DFT results

GGA-PBEsol gives the band of the umbrella of CH3 bonded to O (2 modes per cell) at the reacting site after the step O-Hf(OMe)3* + H2S → O-Hf(OMe)2(SH)* + MeOH (earlier: Hf(OMe)4 monomer binds at O-H and loses OMe as MeOH) on OH-terminated α-cristobalite SiO$_{2}$(101) with 4.9 single Si-OH groups per nm² (1.6 nm² surface cell) (remark: such values missed their lab check in r2SCAN+rVV10; the product may have lower forms) a mean harmonic wavenumber weighted by IR intensity of 1409 1/cm.